Computed values

RPBE//rev-vdW-DF2 predicts that scission of surface-bound Rh(C2H4)Cl2 into surface-bound RhCl2 and C2H4 on Rh(111) (remark: this method puts whole depositions too far uphill) has a ΔE_r (each adsorbed species calculated separately) of 0.12 eV.
r2SCAN gives the recoil ejection of O from the surface of fluorinated monoclinic HfO2(001), with 7.6 bridging F per nm² (kick along the outward normal to the O atom, which has 2 O-Hf bonds to the surface and lies 0.21 Å below the highest atom, 1.06 nm² cell at 0 K) (remark: not checked against measurements) an energy to remove a neutral O atom to infinity without relaxation of 9.79 eV.
B3LYP-D4/C-PCM predicts that the first transition state in the aqueous oxidation of the Ge-Si bond of Ge(OH)3-SiH3 (a cluster model of SiGe) by peracetic acid (3 further explicit waters, etchant at 1 mol/L, multistep oxidation; at this point: Si-O forms and 2 H transfers) has a r(Ge–Si_leaving) of 2.411 angstrom and an imaginary frequency magnitude of 152 cm⁻¹.
rev-vdW-DF2 gives AlBr3* → AlBr2* + Br* on the Al-terminated Al3Ti(110) surface (remark: this method missed its lab check) an activation energy (E_a) relative to the adsorbed reactant state of 0.09 eV and an E_a,app (from the gas-phase reactant) of -2.10 eV.
CCSD(T)//ωB97X-D3(BJ) gives the gas-phase dissociative electron attachment e⁻ + SiPh(OMe) → SiPh⁻ + OCH3 (remark: not checked against measurements) a thermochemical reaction threshold ΔE(0 K) of 3.50 eV.
r2SCAN predicts that wurtzite GaN with Dy on 16.7% of the cation sites (stress-free, one quasi-random Ga40Dy8N48 cell, lowest unconstrained path found for polarization reversal in 48 formula units) (remark: not checked against measurements) has an energy barrier to polarisation reversal, ΔE_b of 87.9 meV per formula unit.
r2SCAN ΔSCF on r2SCAN+rVV10 geometries gives a C atom (bonded to O and W, and to 3 Ru of the surface; one of 2 alike) of intact adsorbed W(CO)6 on bare (0001)-oriented ruthenium surface (coverage 0.99 per nm²) (remark: its lab check passed, but had no case like this; at best metastable, as a reacted form is lower) a C 1s binding energy (referenced to the Fermi level, calibrated to one measured line) of 285.05 eV.
HSE06 predicts that Ru on Sn's site in α-SnO in P4/nmm (remark: this method missed its lab check) has a sole stable charge state of 0.00 e.